{"compound": "Cl atom transfer from adsorbed CH₃Cl to the Si-terminated C54-TiSi₂(111) surface, leaving CH₃*", "method": "RPBE//rev-vdW-DF2", "apparent activation energy relative to the gas-phase reactant [eV]": 1.16}
{"compound": "pristine α-Al₂O₃(0001)", "system": "reaction AlCl3(CO)2* + 3 H* (on O) → Al vacancy holding 3 H + AlCl3(CO)2(g) at a top Al atom (originally bonded to 3 O), simulation cell with a 1.37 nm² cross-section parallel to the surface", "method": "RPBE//r2SCAN+rVV10", "remark": "not checked against measurements; a state may be metastable; the last uptake includes an O atom's return to its site", "ΔE_des of the etch product [eV]": 0.88}
{"compound": "hydroxylated monoclinic HfO₂(1̄11) surface (2.3 terminal OH/nm², 2.3 bridging OH/nm²)", "system": "C atom (in C6H18HfN3O3; bonded to 2 H, N and O) of the adsorbed product of the step O-Hf(NMe2)3* + O3 → O-Hf(NMe2)2(NMeCH2-OOOH)* (earlier: Hf(NMe2)4 binds at O-H and loses NMe2 as HNMe2), adsorbed at a surface density of 0.76 × 10¹⁴ per cm²", "method": "r2SCAN+rVV10", "remark": "the product may have lower forms", "C-H bond length (min) [Å]": 1.08, "maximum C–H bond length [Å]": 1.09, "bonded C–N distance [Å]": 1.44, "bonded C–O distance [Å]": 1.45, "height along the surface normal, measured from the adsorbate-free slab's topmost heavy atom [Å]": 1.3}
{"compound": "ytterbium-doped HfO₂ in the polar Pca2_1 phase, Yb on 6.25% of cation sites with compensating V_O on 1.56% of O sites", "system": "no applied stress, one quasirandom Hf₃₀Yb₂O₆₃ supercell, lowest-energy route found for polarity inversion of 32 f.u., path unconstrained", "method": "PBEsol", "remark": "not checked against measurements", "polarisation switching barrier [meV per formula unit]": 52.0}
{"compound": "amorphous SiO2 with 4.1 Si-CH3 per nm²", "system": "surface O atom (bonded to Si, and to In of the adsorbate; 2.3 Å below the adsorbate-free surface's top heavy atom) beside reacted InMe3 (split into C2H6In (on O) and CH3 (on Si)), coverage 0.69 per nm²", "method": "r2SCAN ΔSCF on r2SCAN+rVV10 geometries", "remark": "its lab check passed, but had no case like this; one small patch, and a learned potential made the glass; other products may be lower", "E_B(O 1s) (adsorbate-free surface E_vac = 0, calibrated to one experimental line) [eV]": 535.46, "ΔE_B(O 1s) relative to the substrate line [eV]": -1.88, "ΔBE_initial(O 1s) vs. substrate peak [eV]": -1.30, "final-state contribution to the O 1s core-level shift relative to the substrate peak [eV]": -0.58}
{"compound": "a-InGaZnO (In:Ga:Zn = 2:1:3)", "system": "O atom (bonded to 1 Ga and 3 Zn; 2.81 Å from the defect) at an O vacancy (charge +2; the missing O was bonded to 1 In, 1 Ga and 2 Zn; nearest metals Zn at 1.8 Å, In at 2.1 Å, Zn at 2.5 Å, Ga at 2.7 Å and Zn at 3.1 Å)", "method": "r2SCAN", "remark": "such values missed their lab check; a learned potential made the glass; includes a lasting rearrangement of the glass", "¹⁷O QCC (C_Q) [MHz]": 2.93, "quadrupolar asymmetry parameter η_Q": 0.89}
{"compound": "the fifth intermediate in the aqueous cleavage of the Si-O bond of Si(OH)F2-OSiH3 (a cluster model of SiO2) by two HF", "system": "3 further explicit waters, etchant at 1 mol/L, its parts already together, associative path; at this point: adduct", "method": "ωB97M-V/SMD//B3LYP-D4", "Si–O(leaving group) Wiberg bond index": 0.39, "intrinsic atomic orbital (IAO) charge on the Si center [e]": 2.00, "leaving-oxygen IAO charge [e]": -0.84}
{"compound": "H adatom on the Rh(111) surface with an initial N areal density of 4.0 nm⁻²", "system": "1.01 nm² of surface per periodic cell", "method": "rev-vdW-DF2", "remark": "this method missed its lab check on clean surfaces", "formation energy relative to H₂(g) [eV]": -0.37, "ΔE_ads relative to the clean surface (positive = weaker adsorption) [eV]": 0.15}
{"compound": "polar orthorhombic (Pca21) HfO2 with Ce on 6.25% of the cation sites", "system": "(111) film at +1% biaxial strain, one quasi-random Hf30Ce2O64 cell, uniform polarization reversal through the tetragonal structure", "method": "r2SCAN", "remark": "the same calculation in r2SCAN+rVV10 missed its lab check; real films switch at far lower fields", "intrinsic coercive field for forward switching, from the steepest slope of the energy path [MV/cm]": 15.4, "intrinsic switching field from the maximum slope of the energy path, backward [MV/cm]": 15.6}
{"compound": "Al-terminated Al₃Ti(110) surface reaction Cp → cyclo[CCHCHCHCH] + H (all species adsorbed)", "method": "harmonic transition-state theory on rev-vdW-DF2", "remark": "this method missed its lab check on barriers", "log10 of the forward rate coefficient in s⁻¹ at 200 °C": 3.6, "log10 of the forward rate coefficient in s⁻¹ at 300 °C": 5.2, "log10 of the forward rate coefficient in s⁻¹ at 400 °C": 6.3, "log₁₀(k_−1/s⁻¹), reverse step, per site with θ = 1 for each reacting adsorbate, T = 300 °C": 9.0}
{"compound": "MgCp2 adsorbed on bare Ir(111)", "system": "undissociated, 0.98 molecules/nm²", "method": "r2SCAN+rVV10", "remark": "partly dissociated, with a bond stretched by over 18%", "net charge of the adsorbed species by Bader partitioning [e]": 0.82, "change in work function on adsorption (ΔΦ) [eV]": -1.70}
{"compound": "reaction Ru(cymene)* → Ru(cyclo[C(C(CH3)2)CHCHC(CH3)CHCH])* + H* on Ru(0001)", "system": "cymene: p-cymene", "method": "RPBE//rev-vdW-DF2", "remark": "this method puts whole depositions too far uphill", "reaction energy for separately adsorbed reactants and products [eV]": 0.70}
{"compound": "F⁻-induced cleavage of the Ge–O bond in a Ge(OH)₂F-OSiH₃ cluster representing the oxide of SiGe in water", "system": "extra explicit waters: 3, etchant: 1 M, mechanism: associative", "method": "ωB97M-V/SMD//B3LYP-D4", "remark": "this method missed its lab check", "electronic energy of the reactant complex relative to the isolated reactants [kJ mol⁻¹]": -65.0, "electronic energy of the first saddle point (Ge–F bond formation) measured from the separated reactants [kJ mol⁻¹]": -58.8, "ΔE_elec of the first intermediate (adduct) vs. separated reactants [kJ mol⁻¹]": -108.1, "electronic energy of the second transition state (formation of the Ge–O bond) with respect to the isolated reactants [kJ mol⁻¹]": -81.5, "electronic energy of the second intermediate (adduct) relative to the isolated reactants [kJ mol⁻¹]": -89.3, "relative electronic energy of TS3 (transfer of 2 H, separated reactants = 0) [kJ mol⁻¹]": -50.1}
{"compound": "(001)-oriented anatase TiO₂ after surface hydroxylation (4.7 × 10¹⁴ terminal OH groups/cm²)", "system": "surface O atom (bonded to H and Ti, and to Ti of the adsorbate; donating an H bond to O; 0.1 Å below the adsorbate-free surface's top heavy atom) beside the adsorbed product of the step O-H* + Ti(OiPr)4 → O-Ti(OiPr)3* + iPrOH, adsorbed at a surface density of 0.78 × 10¹⁴ per cm²", "method": "r2SCAN on r2SCAN+rVV10 geometries", "remark": "the real surface's full reconstruction is left out; the product may have lower forms", "ground-state q_Bader(O) [e]": -1.26, "Bader atomic charge q(O) in the core-hole final state, hole charge counted [e]": -0.84}
{"compound": "gaseous SnMe3Ph", "method": "PBE0-D3(BJ)", "min. d(Sn-C) (central atom–ligand) [Å]": 2.144, "maximum Sn-C distance between the central atom and its ligands [Å]": 2.147, "IAO partial charge of the central Sn atom [e]": 1.17, "Bader charge of the central Sn atom [e]": 1.62}
{"compound": "cubic Y₂O₃", "space_group": "Ia3̄", "system": "Ni_Y, charge-state-specific ground-state geometry", "method": "r2SCAN", "remark": "not checked against measurements", "lowest principal value of the elastic dipole tensor for q = +1, E_F = E_VBM (positive = expansive) [eV]": -18.4, "intermediate principal component of the defect elastic dipole in charge state +1, Fermi energy at the valence-band maximum, positive for a defect that expands the host [eV]": -18.4, "P_max(q = +1, E_F = E_VBM), largest eigenvalue of the elastic dipole tensor (positive = expansion) [eV]": -15.4}
{"compound": "AlF₃ (bulk)", "space_group": "R-3c", "system": "etch reaction AlF3(s) + 2 HBr(g) → AlFBr2(g) + 2 HF(g)", "method": "rev-vdW-DF2//r2SCAN+rVV10", "remark": "only r2SCAN+rVV10 has a lab check's verdict", "overall energy of reaction per atom etched [eV]": 3.32}
{"compound": "neutral He atom interacting with a neutral Ca atom in vacuum", "system": "lowest potential curve found, separated-atom asymptote set to zero", "method": "scalar-relativistic PBE0", "remark": "not checked against measurements", "interaction energy at a separation of 3.25 Å [eV]": 0.084, "interaction energy at a separation of 3.5 Å [eV]": 0.048, "interaction energy at a separation of 3.75 Å [eV]": 0.026}
{"compound": "hexagonal La₂O₃", "space_group": "P3̄m1", "system": "v_La–v_O, q = -2, S = 1/2, 4-fold coordinated O site with a mean La–O distance of 2.39 Å, approximate Cs symmetry", "method": "PBEsol on HSE06 geometries", "N↑ − N↓ summed over all La atoms [electrons]": 0.69, "N↑ − N↓ summed over all O atoms [electrons]": 0.31}
{"compound": "the gas-phase dissociative ionization e⁻ + GaHBr2 → GaBr2 + H⁺ + 2 e⁻", "method": "PBE0-D3(BJ)//ωB97X-D3(BJ)", "remark": "not checked against measurements", "reaction threshold energy from thermochemistry at 0 K [eV]": 16.66}
{"compound": "gas-phase dissociative ionization e⁻ + Ta(NtBu)(NH2)3 → Ta(NH2)3⁺ + NtBu + 2 e⁻", "method": "PBE0-D3(BJ)//ωB97X-D3(BJ)", "remark": "not checked against measurements", "reaction threshold energy from thermochemistry at 0 K [eV]": 11.54}
{"compound": "BH(ads) → B(ads) + H(ads) on Mo(110) at 10.7 nm⁻² F precoverage", "system": "1.12 nm² of surface per periodic cell", "method": "harmonic transition-state theory on r2SCAN+rVV10//rev-vdW-DF2", "remark": "the same calculation in rev-vdW-DF2 missed its lab check on clean surfaces' barriers; the layer has a lower arrangement that the search missed; the barrier may be too high, as the path starts above the reactants' lowest state", "log₁₀(k_−1/s⁻¹), reverse step, per site with θ = 1 for each reacting adsorbate, T = 300 °C": 8.6}
{"compound": "gas-phase reaction CH2CHCHCHCCH → CHCCHCHCCH + H2", "method": "RPBE//PBE0-D3(BJ)", "remark": "not checked against measurements", "enthalpy change for the reaction at 298 K [kJ mol⁻¹]": 168.8}
{"compound": "gaseous ICl3", "system": "name: iodine trichloride", "method": "PBE0-D3(BJ)//ωB97X-D3(BJ)", "remark": "not checked against measurements", "vertical IE [eV]": 10.12, "adiabatic ionization energy (AIE) including structural rearrangement of the cation [eV]": 9.53, "EA_vert [eV]": 2.52, "adiabatic electron affinity [eV]": 3.75, "vertical detachment energy (VDE) of the anion [eV]": 4.49}
{"compound": "gas-phase EI fragmentation SiHCl₂I + e⁻ → [SiCl₂I]⁺ + H + 2e⁻", "method": "PBE0-D3(BJ)//ωB97X-D3(BJ)", "remark": "not checked against measurements", "reaction threshold energy from thermochemistry at 0 K [eV]": 11.24}
{"compound": "IrCl(CO)₂* → IrCl(CO)* + CO* on Al/Ir-terminated IrAl(110)", "method": "rev-vdW-DF2", "remark": "this method missed its lab check; the barrier may be too low, as DFT didn't follow the whole path", "E_a from the adsorbed reactant [eV]": 0.12}
{"compound": "O vacancy in Mo(110)/a-Al₂O₃/Mo(110) with Δn_O = +6.2 nm⁻²", "system": "distance to the outermost electrode plane 1.2 Å, interface 1, neighbours: 1 Al, 3 Mo, sheet density 8.9×10¹³ cm⁻²", "method": "PBEsol", "remark": "one site in one model; not checked against measurements", "formation energy with the electron reservoir at the electrode Fermi level and O₂ molecules as the atomic reservoir [eV]": 3.84, "O scavenging energy, site to electrode interstitial (negative if favorable) [eV]": 2.65, "E(O moved to nearer interface) − E(O at this site) [eV]": -0.87}
{"compound": "O_N substitution in the TiN(001)/amorphous Al₂O₃/TiN(001) sandwich", "system": "topmost electrode plane facing the oxide at interface 1, 1 Al + 5 Ti ligands, N_s = 8.6×10¹³ cm⁻²", "method": "HSE06", "remark": "one site in one model", "atoms-in-molecules (AIM) net charge on the oxygen atom [e]": -1.59}
{"compound": "CH₃CH₂CH₃* → CH₃CHCH₃* + H* on N/Ti-terminated TiN(100)", "method": "optB88-vdW//rev-vdW-DF2", "remark": "the same calculation in rev-vdW-DF2 missed its lab check", "E_a from the adsorbed reactant [eV]": 1.52, "apparent activation energy relative to the gas-phase reactant [eV]": 1.07}
{"compound": "hafnon (HfSiO₄)", "system": "v_Hf, charge -3, spin 1/2, about Cs symmetry, nucleus: O with 1 Si at 1.61 Å and 2 Hf at 2.13 to 2.30 Å, 2.74 Å from the atom with the most spin, mean of 2 alike", "method": "r2SCAN on HSE06 geometries", "remark": "this charge is never the stable one; the sign means little, as η is near 1", "oxygen-17 quadrupole coupling constant (QCC) [MHz]": -2.56}
{"compound": "B–O bond cleavage in B(OH)₂-OSi(OH)₃ (a borosilicate glass cluster model) by H₃PO₄ in aqueous solution", "system": "extra explicit waters: 2, etchant: 1 M, mechanism: associative", "method": "ωB97M-V/C-PCM//B3LYP-D4", "remark": "this method missed its lab check; in ωB97M-V/SMD it lies below a neighboring minimum, so is no barrier from that side", "ΔG(separated reactants → TS2) at 25 °C (H transfer) [kJ mol⁻¹]": 44.0}
{"compound": "the gas-phase protolysis SnCl2 + N2H4 → Sn(NH2NH)Cl + HCl", "method": "collision-limit rate theory on PW6B95-D3(BJ)//ωB97X-D3(BJ)", "remark": "the same calculation in ωB97M-V missed its lab check on rates; no saddle was found, and the real rate may be far lower", "upper bound on log10(k_∞/cm³ molecule⁻¹ s⁻¹) at 100 °C": -21.1, "upper bound on log10(k_∞/cm³ molecule⁻¹ s⁻¹) at 200 °C": -18.8, "upper bound on log10(k_∞/cm³ molecule⁻¹ s⁻¹) at 300 °C": -17.2, "upper bound on log10(k_∞/cm³ molecule⁻¹ s⁻¹) at 400 °C": -16.1}